When RaCd2As2 (P-3m1) is calculated with GGA-PBEsol, the elastic stiffness constant C44 is 22.90 GPa, the νH is 0.271, the longitudinal sound speed in the polycrystalline material is 3.451 km/s, the polycrystalline transverse sound velocity is 1.934 km/s and the Debye temperature from elastic constants is 211.7 K.
We ran rev-vdW-DF2 on HfTa3In8 (I4/mmm) and found that its N(E) within ~0.4 eV of EF is 0.454 states/eV per atom.
When Mg3Cd3S5Se (P3m1) is calculated with PET-OMAD-S (machine-learned potential), the average volume per atom is 24.2 Å³/atom.
When cubic CaZrF6 (Fm-3m) (+1.6% biaxial strain parallel to (001)) is calculated with rMS-RPBEl, the average volume per atom is 21.1 Å³/atom.
When Al6P3SbAs2 (Cm) (in the unit cell of Ga6P3SbAs2) is calculated with PBEsol+D3(BJ), the calculated Eg (direct) is 1.064 eV.
When ordered Mg0.5Zn0.5Pd (Fm-3m) is calculated with PET-OMAD-S (machine-learned potential), the elastic stiffness constant C11 is 106.8 GPa, the elastic stiffness constant C12 is 130.4 GPa and the elastic stiffness constant C44 is 74.44 GPa.
We ran DFT-LDA on Ti2Zr4N3 (Cm) (in the unit cell of Ti2Nb4N3) and found that its N(E) within ~0.2 eV of EF is 0.797 states/eV per atom.
When CaMgTi2O6 (R3) is calculated with SOGGA, the excess enthalpy over a mechanical mixture of R-3 MgTiO3 and R-3 CaTiO3 is 6.025 meV per atom.
When AlNbO4 (Pnc2) is calculated with HSE, the length of lattice vector a is 4.808 Å, the b is 4.586 Å, the cell length c is 5.454 Å, the mass density is 5.078 g/cm³, the mean nearest-neighbour distance is 1.882 Å and the min. Al–1NN distance is 1.842 Å.
We ran HSEsol on AuAg2Zn (I4/mmm) (in the unit cell of AuCu2Zn) and found that its N(E) within ~0.2 eV of EF is 0.209 states/eV per atom and its ⟨vF⟩ is 15.53 10⁵ m/s.
When BaCuSn (P63/mmc) is calculated with r²SCAN, the formation energy from the elements is -0.44 eV per atom.
When Ni4Zn3Al (I4/mmm) (at 7.5 GPa) is calculated with HSE, the calculated bandgap energy is 0.00 eV.